According to rSCAN, SnSiGe₂ (space group Pmm2, #25) has a DOS near EF (about ±0.4 eV) of 0.031 states/eV per atom.
According to r²SCAN, the neutral Liᵢ defect in Ga₆N₅P (space group P3m1, #156) (36-atom supercell) has a DOS near EF (about ±0.4 eV) of 0.087 states/eV per atom.
According to GFN1-xTB (tight binding), a neutral O interstitial in NbWS4 (space group P-6m2) (24-atom cell) has a DOS near EF (about ±0.4 eV) of 0.454 states/eV per atom.
According to GGA-PBEsol, the Au(Pd) defect (8-fold site) in CaPd₅ (space group P6/mmm, #191) (site fraction 1/30) has a DOS near EF (about ±0.4 eV) of 0.805 states/eV per atom.